First-principles data

- BiSb<sub>3</sub> (space group R-3m): r2SCAN+rVV10 volume 31.9 Å³/atom
- Zn<sub>2</sub>Rh<sub>3</sub>Ti (space group P-3m1): r2SCAN+rVV10 bulk modulus 214 GPa